First-principles data

r²SCAN+D4 run on AlAs (aluminium arsenide), +2% (111) biaxial strain, out-of-plane dimension fixed finished: strain energy = 10.52 meV atom⁻¹, mean biaxial stress (tension positive) = 3.561 GPa
r²SCAN-L run on MgCdZnO3 (space group P-3m1, #164), ε_[0001] = -1%, uniaxial finished: cell volume per atom = 10.7 A^3/atom
r2SCAN run on SrMgIn2Zn2 (space group P-3m1, #164), lattice parameters set to SrMgAg2Zn2 values finished: electronic density of states near the Fermi level (within about 0.2 eV) = 0.327 states/eV per atom, intraband plasma frequency ω_p (isotropic average) = 5.070 eV, free-carrier plasma energy in the ab plane = 5.204 eV, c-axis Drude plasma frequency = 4.791 eV, ⟨ρλ⟩ (orientational average) = 17.14 10⁻¹⁶ Ω m², in-plane ρλ product = 16.20 10⁻¹⁶ Ω m²
r2SCAN run on La2PtAu (space group R-3m) finished: unit-cell edge length a = 4.289 Å, unit cell dimension c = 21.58 Å, mass density = 9.706 g/cc, nearest-neighbor distance averaged over all atoms = 3.023 Å
PBEsol run on Ru2Ni (space group P-3m1, #164), +2.4% (0001) biaxial strain, out-of-plane dimension fixed finished: ρ(300 K) = 19.7 uOhm cm
PBEsol run on Ru2Ni3 (space group C2/m, #12) finished: electronic density of states near the Fermi level (within about 0.4 eV) = 1.497 states/eV per atom, spin polarisation of the electronic states near the Fermi level = -22.06 %, highest Γ-point phonon frequency of the simulation cell = 290.7 1/cm, maximum site-projected spin moment = 0.530 μB
r2SCAN run on Ag5F4Br (space group I4/m) finished: unit-cell edge length a = 7.945 Å, unit cell dimension c = 5.200 Å, mass density = 7.035 g/cc, nearest-neighbor distance averaged over all atoms = 2.377 Å, Ag–neighbour distance averaged over the 6 closest atoms = 2.551 Å
r2SCAN run on LiNiTe2 (space group R-3m, #166) finished: ρ(300 K) = 48.0 uOhm cm
PET-MAD-S 1.6 (machine-learned potential) run on Ta2NbW3C4 (space group Pm, #6) finished: cell volume per atom = 12.1 A^3/atom
r2SCAN run on InAl4PAs4 (space group R3m, #160), ε_[0001] = +0.75%, uniaxial finished: cell volume per atom = 23.5 A^3/atom
MACE-MPA-0 (machine-learned potential) run on InAl7N5P3 (space group Pm) finished: cell volume per atom = 14.5 A^3/atom
r2SCAN run on ordered Sn0.5Ge0.5O2 (space group I-4m2, #119) (remark: without LO-TO splitting) finished: highest-frequency Γ mode without LO–TO splitting = 818 1/cm